- orthorhombic PdY3(100) surface (space group Pnma), terminated by 2 Y, with Pd beneath: r2SCAN meta-GGA work function 2.76 eV
- orthorhombic NiTmSi2(001) surface (space group Cmcm), NiTmSi2-terminated, with NiTmSi2 beneath: r2SCAN meta-GGA work function 4.23 eV
- cubic Al18Cr2Mg3(100) surface (space group Fd-3m), terminated by 2 Al, with MgAl4 beneath: r2SCAN meta-GGA work function 4.32 eV
- orthorhombic Ru3TaSc2(110) surface (space group Cmmm), Sc-terminated, with Ru and Sc beneath: r2SCAN meta-GGA work function 3.29 eV
- orthorhombic Pt3Ni3Sc2(001) surface (space group Pmmm), ScPt-terminated, with 2 Ni beneath: r2SCAN meta-GGA work function 4.18 eV
- double perovskite MoFeSr2O6(101) surface (space group I4/m), Fe-terminated, with O beneath: r2SCAN meta-GGA work function 3.39 eV
- tetragonal Fe2SrP2(101) surface (space group I4/mmm), terminated by a half layer of Sr, with Fe beneath: r2SCAN meta-GGA work function 2.78 eV
- monoclinic Ir8Ca4As7(10-1) surface (space group P21/m), As-terminated, with Ir, Ca, CaIr2As, As, Ir, Ir, As, CaIr2As, Ca, Ir, As and CaIr beneath: r2SCAN meta-GGA work function 3.81 eV
- orthorhombic Ti4N3(010) surface (space group Cmmm), Ti2N2-terminated, with Ti2N beneath: r2SCAN meta-GGA work function 2.88 eV
- tetragonal Cu4Si(110) surface (space group I4/m), Cu-terminated, with Cu beneath: r2SCAN meta-GGA work function 4.33 eV
- CsCl-type BePd(100) surface, terminated by a half layer of Be, with Pd beneath: r2SCAN meta-GGA work function 4.40 eV
- tetragonal Al3Ga4InBa2(100) surface (space group P-4m2), BaInGa2Al-terminated, with BaGa2Al2 beneath: r2SCAN meta-GGA work function 3.55 eV